r2SCAN predicts that the (103) surface of BaGe₂Mn₂ (space group I4/mmm) has an E_surf of 0.8 J m⁻².